At the DFT-LDA level, AgSF6 (Fm-3m) shows a D(E) averaged from about 0.2 eV below to about 0.2 eV above E_F of 0.141 states/eV per atom, a G_VRH of 13.01 GPa, a Young's modulus E in the Hill approximation of 36.59 GPa, a C11 of 144.0 GPa, a C12 of 25.00 GPa and a C44 of 0.99 GPa.